Calculated properties

Compound; Symmetry; System; Theory; Remark; Result; experiment
MgZn2O3; I-4m2; -0.75% biaxial strain in the (110) plane; PBEsol; without LO-TO splitting; highest Γ-point phonon frequency 579 cm^-1; -
Ag1 O3 Ta1; R3̄c; -; PBEsol; doubtful: two programs disagree under PBEsol; "orientation-averaged phonon thermal conductivity at 300 K 4.364 W m-1 K-1; κ_lat ⊥ c at 300 K 4.237 W m-1 K-1; c-axis component of the lattice thermal conductivity tensor at 300 K 4.618 W m-1 K-1; average lattice thermal conductivity of the isotopically pure crystal at 300 K 4.369 W m-1 K-1"; -
Cu1 Ge3 La3; Imm2; -; PBEsol; -; lowest optical-branch frequency at the BZ center (negative for an imaginary mode) 52.18 cm^-1; -
Nb1 Re1 Ta2; Fm3̄m; -; rev-vdW-DF2; -; "density of states N(E) averaged over approximately EF ± 0.2 eV 0.747 states/eV per atom; mean magnitude of the group velocity on the Fermi surface 6.333 10⁵ m/s"; -
CoIn2; I4/mcm; -; HSE06; doubtful; density of states N(E) averaged over approximately EF ± 0.2 eV 0.439 states/eV per atom; -
kesterite-type MgCu₂SnSe₄; -; -; r2SCAN; -; "unit-cell edge length a 5.754 Å; c lattice constant 11.60 Å; calculated density 5.068 g cm⁻³; mean nearest-neighbor separation 2.458 Å; minimum first-shell coordination distance d_min of Cu 2.416 Å; longest Cu–neighbour distance in the first coordination sphere 2.430 Å"; MgCu2SnSe4 (tetragonal, I-42m): density = 5.188 g/cm³ (polycrystal, directly measured)
Cu2In; C2/c; +2.4% biaxial strain in the (010) plane; HSE12s; -; volume per atom 15.8 Å^3/atom; -
Mo1 Ni8 W1; P4/m; -; PET-OMAD-S (machine-learned potential); -; volume per atom 11.3 Å^3/atom; -
Lu2 O6 Pd1 Zn1; R3̄; -; HSE06; -; volume per atom 11.7 Å^3/atom; -
S3 Se1 Sn2; P1̄; under biaxial strain of +1.6% in the (100) plane; r2SCAN+D3(BJ); -; "unit-cell edge length a 6.429 Å; cell length b 7.517 Å; c lattice constant 7.518 Å; calculated density 4.632 g cm⁻³; mean nearest-neighbor separation 2.607 Å; minimum first-shell coordination distance d_min of Se 2.698 Å"; -
Al4 Ga3 La1; P4/mmm; -; PET-OMat-S (machine-learned potential); -; lowest optical-branch frequency at the BZ center (negative for an imaginary mode) 52.88 cm^-1; -
InAl3P4; P3m1; +6.75% shear strain between [0001] and [1-100]; r2SCAN; -; "mean nearest-neighbor separation 2.390 Å; minimum first-shell coordination distance d_min of In 2.479 Å; longest In–neighbour distance in the first coordination sphere 2.559 Å"; -
C2 Hf1 N2 Zr3; Pmmm; -; r2SCAN; -; density of states N(E) averaged over approximately EF ± 0.2 eV 0.228 states/eV per atom; -
Rh1 Ti2; I4/mmm; ε_[001] = -2%, uniaxial; HSE06; -; volume per atom 14.9 Å^3/atom; -
Al7P2As3Sb2; R3m; +1.5% biaxial strain in the (10-10) plane; r2SCAN; -; "c lattice constant 71.09 Å; calculated density 3.490 g cm⁻³; mean nearest-neighbor separation 2.478 Å; minimum first-shell coordination distance d_min of P 2.396 Å; longest P–neighbour distance in the first coordination sphere 2.476 Å; strain component in the direction normal to (101̄0) -0.906 %"; -
Al2 Br1 Cl1 S2; Cm; (010) plane strained biaxially by +2.4%, remaining dimensions unchanged; HSE06+D3; -; lowest optical-branch frequency at the BZ center (negative for an imaginary mode) 49.22 cm^-1; -
AgSnGaF6; P312; -2% biaxial strain in the (11-20) plane; r2SCAN; -; "unit-cell edge length a 5.670 Å; c lattice constant 4.739 Å; calculated density 5.022 g cm⁻³; mean nearest-neighbor separation 1.995 Å; minimum first-shell coordination distance d_min of Ga 1.872 Å; longest Ga–neighbour distance in the first coordination sphere 1.942 Å"; -
Ba1 Cu2 S3 Se1 Si1; P1; cell parameters taken from BaCu₂GeS₃Se; PBEsol; -; lowest optical-branch frequency at the BZ center (negative for an imaginary mode) 34.87 cm^-1; -
Cs1 Nb1 Rb2 Se3 Te1; Cm; ε_[010] = +3%, uniaxial; r2SCAN+SOC; -; "strain energy per atom 1.475 meV/atom; stress along the uniaxial loading direction (positive for tension) 0.374 GPa"; -
CsAlSe2; Ama2; -; r2SCAN; without LO-TO splitting; highest Γ-point phonon frequency 444 cm^-1; -
Ba1 F6 K1 La1; P3; -; EV93; doubtful; hole effective mass mh* harmonically averaged over directions 2.375 m_e; -
C1 Ge3 Pb1 Si3; Pmm2; -; r2SCAN; -; lowest optical-branch frequency at the BZ center (negative for an imaginary mode) 80.78 cm^-1; -
Ag1 Au1 In2 O4; P6̄m2; at 4 GPa; HSE06; -; computed smallest valence-to-conduction band gap at the same k-point 2.339 eV; -
Ba1 Cr1 O6 Sr1 Ta1; F4̄3m; at 2 GPa; r2SCAN; not the ground state; largest atomic spin magnetic moment 2.511 Bohr magnetons; -